{"compound": "CaVO3", "space_group": "R-3c", "method": "DFT (PBEsol)", "magnetization M [μB per atom]": 0.0}
{"compound": "La2LuZr4S10", "space_group": "Cmcm", "method": "r2SCAN meta-GGA", "magnetization M [μB per atom]": 0.0}
{"compound": "Ni3Co5Te16", "space_group": "P2/m", "method": "r2SCAN meta-GGA", "remark": "the magnetic order is undecided", "magnetization M [μB per atom]": 0.1}
{"compound": "Ti", "space_group": "P6/mmm", "method": "DFT (PBEsol)", "magnetization M [μB per atom]": 0.0}
{"compound": "Zr2Mn3Ge", "space_group": "P6_3/mmc", "method": "r2SCAN meta-GGA", "magnetization M [μB per atom]": 0.0}
{"compound": "Nb3WC4", "space_group": "Pm-3m", "method": "r²SCAN+rVV10", "magnetization M [μB per atom]": 0.0}
{"compound": "Si2C2H", "space_group": "P3m1", "method": "r²SCAN+rVV10", "magnetization M [μB per atom]": 0.0}
{"compound": "RaSn2Se5", "space_group": "P21/c", "method": "r²SCAN+rVV10", "magnetization M [μB per atom]": 0.0}
{"compound": "spinel mercury thioindate", "method": "r2SCAN meta-GGA", "magnetization M [μB per atom]": 0.0}
{"compound": "TiGeSe3", "space_group": "Fddd", "method": "r²SCAN+rVV10", "magnetization M [μB per atom]": 0.0}
{"compound": "ScHf4Te4", "space_group": "I4/m", "method": "DFT (PBEsol)", "magnetization M [μB per atom]": 0.0}
{"compound": "Th2Bi", "space_group": "I4/mmm", "method": "r²SCAN+rVV10", "magnetization M [μB per atom]": 0.0}
{"compound": "Ca8Ni3Au5", "space_group": "Cmm2", "method": "r2SCAN meta-GGA", "magnetization M [μB per atom]": 0.0}
{"compound": "Sr2BeSb2", "space_group": "P4_2/mcm", "method": "r²SCAN+rVV10", "magnetization M [μB per atom]": 0.0}
{"compound": "Y2AuAlO5", "space_group": "P-6m2", "method": "r2SCAN meta-GGA", "magnetization M [μB per atom]": 0.0}
{"compound": "CoNi3Si4", "space_group": "P2_1/m", "method": "r2SCAN meta-GGA", "magnetization M [μB per atom]": 0.0}
{"compound": "AlTiO3", "space_group": "R32", "method": "r2SCAN meta-GGA", "magnetization M [μB per atom]": 0.2}
{"compound": "Y2Cu15", "space_group": "R-3m", "method": "r2SCAN meta-GGA", "magnetization M [μB per atom]": 0.0}
{"compound": "SrLa4O7", "space_group": "C2/m", "method": "HSE06 hybrid DFT", "magnetization M [μB per atom]": 0.0}
{"compound": "Mg3HfO2(BO3)2", "space_group": "P2_1/c", "method": "r²SCAN+rVV10", "magnetization M [μB per atom]": 0.0}
{"compound": "Ba3Pd2", "space_group": "Pnnm", "method": "r2SCAN meta-GGA", "magnetization M [μB per atom]": 0.0}
{"compound": "alpha-WB", "space_group": "I41/amd", "method": "r2SCAN meta-GGA", "magnetization M [μB per atom]": 0.0}
{"compound": "Ba13W10O39", "space_group": "R-3m", "method": "r2SCAN meta-GGA", "remark": "the magnetic order is undecided", "magnetization M [μB per atom]": 0.0}
{"compound": "Ac4Cu2Te3", "space_group": "C2/m", "method": "r2SCAN meta-GGA", "magnetization M [μB per atom]": 0.0}
{"compound": "KMgBO3", "space_group": "P2_13", "method": "r2SCAN meta-GGA", "magnetization M [μB per atom]": 0.0}
{"compound": "CoGe2Si2", "space_group": "P4bm", "method": "r2SCAN meta-GGA", "magnetization M [μB per atom]": 0.0}
{"compound": "Al4SiO8", "space_group": "C2/m", "method": "r2SCAN meta-GGA", "magnetization M [μB per atom]": 0.0}
{"compound": "Ti3WN5", "space_group": "P3m1", "method": "r2SCAN meta-GGA", "magnetization M [μB per atom]": 0.0}
{"compound": "BaMg(CO3)2", "space_group": "R-3m", "method": "r2SCAN meta-GGA", "magnetization M [μB per atom]": 0.0}
{"compound": "Fe5Co6Si", "space_group": "Immm", "method": "r2SCAN meta-GGA", "magnetization M [μB per atom]": 2.1}
{"compound": "Cs3BiSe3", "space_group": "P2_13", "method": "r²SCAN+rVV10", "magnetization M [μB per atom]": 0.0}
{"compound": "Y32RhBi15Sb16", "space_group": "Pm-3m", "method": "r2SCAN meta-GGA", "magnetization M [μB per atom]": 0.0}